First-principles data

| Formula | Case | Theory | Remark | Result |
|---|---|---|---|---|
| polar-oriented GaN with SiO2 overlayers | O atom (bonded to 2 Si at 1.56 to 1.71 Å with an angle of 144°; 2.3 Å from the defect's centre; 4.7 Å into the amorphous SiO2 from the interface at the N face (000-1) of GaN) at an O vacancy (charge +2; 4.1 Å into the amorphous SiO2 from the interface at the N face (000-1) of GaN) in a stack | HSE06 ΔSCF | atoms' shifts narrowly missed their lab check; one small model of the interface | core-level O 1s binding-energy shift (relative to the same atom without the defect) 2.98 eV |
| amorphous InGaZnO4 with an amorphous Al2O3 overlayer | O atom (bonded to 2 Al at 1.77 to 1.79 Å and 1 In at 2.01 Å; bonded to the added In; 0.7 Å into the amorphous Al2O3 from the interface) at In on Al's site (charge 0; 1.4 Å into the amorphous Al2O3 from the interface) in a stack | r²SCAN ΔSCF on HSE06 geometries | atoms' shifts narrowly missed their lab check; one small model of the interface; includes a wider rearrangement of the stack; atoms move off their sites | core-level O 1s binding-energy shift (relative to the same atom without the defect) -0.19 eV |
| amorphous InGaZn4O7 with an amorphous HfO2 overlayer | O atom (bonded to 1 H at 0.98 Å, 1 Ga at 1.87 Å, 1 Zn at 2.22 Å and 1 In at 2.30 Å; bonded to the added H; 2.3 Å into the amorphous InGaZn4O7 from the interface) at a Zn vacancy with added H (charge +2; spin moment 1 μB; 2.5 Å into the amorphous InGaZn4O7 from the interface) in a stack | HSE06 ΔSCF | atoms' shifts narrowly missed their lab check; one small model of the interface; the mean of any spin-split line; includes a wider rearrangement of the stack; atoms move off their sites; the passivant doesn't stay bonded at the defect | core-level O 1s binding-energy shift (relative to the mean line inside the amorphous InGaZn4O7 without the defect) 1.43 eV |
| amorphous ternary oxide containing indium and zinc in a mole ratio of 2 to 1 | O atom (of a hydroxyl; neighbours Zn at 1.96 Å (which has 4 O), In at 2.18 Å (6 O); H at 0.979 Å; 0.98 Å from the defect) at interstitial H (charge +1; as a hydroxyl; nearest metals Zn at 2.4 Å, Zn at 2.5 Å, In at 2.6 Å, Zn at 2.6 Å and Zn at 3.0 Å) | r²SCAN ΔSCF | a learned potential made the glass; without the cell's charged background, about 0.2 eV higher per unit of positive charge | core-level O 1s binding-energy shift (relative to its element's mean in the defect-free film) 1.47 eV |
| α-cristobalite SiO2(101) surface with 4.9 single silanol groups per nm² | O atom (in C4H10GaO3; bonded to O and C) of the adsorbed product of the step O-GaEt2* + O3 → O-GaEt(OOOEt)* (earlier: GaEt3 binds at O-H and loses Et as C2H6), adsorbate coverage of 0.61 per nm² | HSE06 ΔSCF on r²SCAN+rVV10 geometries | not checked against measurements; the product may have lower forms | core-level O 1s binding-energy shift (relative to O bonded to O in gaseous O3) -2.96 eV |
| SiO2 layer on the (001) surface of silicon | O atom (bonded to 2 Si at 1.63 Å with an angle of 129°; 2.8 Å from the defect's centre; 2.1 Å into the amorphous SiO2 from the interface) at an O dangling bond (backed by one Si) with added OH (charge 0; 3.0 Å into the amorphous SiO2 from the interface) in a stack | PBEsol ΔSCF on HSE06 geometries | atoms' shifts narrowly missed their lab check; one small model of the interface | core-level O 1s binding-energy shift (relative to the mean line inside the amorphous SiO2 without the defect) -0.48 eV; initial-state part of the O 1s shift (relative to the mean line inside the amorphous SiO2 without the defect) 0.10 eV; final-state (screening) part of the O 1s shift (relative to the mean line inside the amorphous SiO2 without the defect) -0.58 eV |
| amorphous ternary oxide containing gallium and zinc in a mole ratio of 2 to 1 | O atom (neighbours Ga at 1.88 Å (which has 4 O), Ga at 1.88 Å (4 O), Ga at 2.03 Å (5 O); 3.34 Å from the defect) at an O vacancy (charge 0; the missing O was bonded to 2 Ga and 2 Zn; nearest metals Zn at 2.1 Å, Ga at 2.2 Å, Ga at 2.2 Å, Zn at 2.3 Å and Ga at 3.5 Å) | HSE06 ΔSCF on r²SCAN geometries | not checked against measurements; a learned potential made the glass | core-level O 1s binding-energy shift (relative to its element's mean in the defect-free film) 0.06 eV |
| m-HfO2(010) between two Mo(110) contacts (5.6 extra O/nm²) | O atom (bonded to 1 Ti at 1.92 Å, 1 Mo at 2.01 Å and 1 Hf at 2.05 Å; bonded to the added Ti; 1.9 Å into the monoclinic HfO2(010) from the electrode's outer plane) at Ti on Hf's site (3.2 Å into the monoclinic HfO2(010) from the electrode's outer plane) in a stack | PBEsol ΔSCF on r²SCAN geometries | atoms' shifts narrowly missed their lab check; one small model of the interface | core-level O 1s binding-energy shift (relative to the same atom without the defect) -0.03 eV; initial-state part of the O 1s shift (relative to the same atom without the defect) 0.17 eV; final-state (screening) part of the O 1s shift (relative to the same atom without the defect) -0.20 eV |
| amorphous Hf0.5Zr0.5O2 on amorphous SiO2 | O atom (bonded to 2 Si at 1.70 to 1.73 Å and 1 Zr at 2.27 Å; 3.7 Å from the defect's centre; 0.1 Å into the amorphous Hf0.5Zr0.5O2 from the interface) at an O vacancy (charge +2; 3.1 Å into the amorphous SiO2 from the interface) in a stack | HSE06 ΔSCF | atoms' shifts narrowly missed their lab check; one small model of the interface; includes a wider rearrangement of the stack | core-level O 1s binding-energy shift (relative to the mean line inside the amorphous Hf0.5Zr0.5O2 without the defect) 2.71 eV |
| TiN(001)/monoclinic ZrO2(010)/TiN(001) capacitor | O atom (bonded to 1 Al at 1.89 Å, 3 Zr at 2.19 to 2.38 Å and 1 Ti at 2.23 Å; bonded to the added Al; 2.2 Å into the monoclinic ZrO2(010) from the electrode's outer plane) at Al on N's site (2.4 Å into the monoclinic ZrO2(010) from the electrode's outer plane) in a stack | r²SCAN ΔSCF | atoms' shifts narrowly missed their lab check; one small model of the interface; the stack has a lower, rebuilt form; includes a wider rearrangement of the stack; atoms move off their sites; the stack's own moments are left out | core-level O 1s binding-energy shift (relative to the same atom without the defect) 0.55 eV |
| amorphous multicomponent oxide with In, Ga and Zn cations in a mole ratio of 1:3:2 | O atom (neighbours Ga at 1.78 Å (which has 4 O), Zn at 1.91 Å (5 O), Zn at 1.93 Å (3 O); 2.75 Å from the defect) at an O vacancy holding one H (charge -1; as H on metal; the missing O was bonded to 2 Ga and 1 Zn; nearest metals Ga at 1.5 Å, Ga at 1.7 Å, Zn at 2.3 Å, Ga at 3.2 Å and Ga at 3.3 Å) | HSE06 ΔSCF on r²SCAN geometries | not checked against measurements; a learned potential made the glass; metals trap two of the electrons, and in HSE06 such forms are almost never as stable as charge +1; without the cell's charged background, about 0.2 eV higher per unit of positive charge | core-level O 1s binding-energy shift (relative to its element's mean in the defect-free film) -0.51 eV |
| amorphous In-Ga-Zn oxide (In:Ga:Zn = 2:1:2) | O atom (of a hydroxyl; neighbours Zn at 2.03 Å (which has 4 O), In at 2.08 Å (5 O); H at 0.973 Å; 0.97 Å from the defect) at an O vacancy holding two H (charge +2; as one H on metal and a hydroxyl; the missing O was bonded to 2 In and 1 Zn; nearest metals In at 1.8 Å, Zn at 2.5 Å, Zn at 2.7 Å, In at 2.8 Å and Zn at 3.2 Å) | r²SCAN ΔSCF | a learned potential made the glass; the structure isn't a minimum in HSE06; includes a lasting rearrangement of the glass; without the cell's charged background, about 0.2 eV higher per unit of positive charge | core-level O 1s binding-energy shift (relative to its element's mean in the defect-free film) 1.43 eV |